Simulation summary

transition-state theory on ωB97M-V//r2SCAN+rVV10 run on amorphous Si3N4 with 4.3 NH2 and 4.3 NH per nm², reaction [C5H7O2]* + RuCp2 → C5H5* + [C5H7O2]Ru(C5H5) (RuCp2 = bis(cyclopentadienyl)ruthenium) at a full inhibitor layer of acetylacetone (enol) (bound by Hacac + NH2* → C5H7O2* + NH3; 3.4 per nm²), 1.16 nm² cell, gas at 10 Pa (remark: not checked against measurements; from a constrained structure, not a true saddle; its edge-sharing tetrahedra may be unusually reactive; one patch of a glass that a learned potential made; the final products' energy is unknown; the slab has a lower form; with estimated vibrations) finished: log10(r_net / s⁻¹) per site at 150 °C, competing reactions neglected = -80.3, log10(r_net / s⁻¹) per site at 250 °C, competing reactions neglected = -65.0, log10(r_net / s⁻¹) per site at 350 °C, competing reactions neglected = -54.7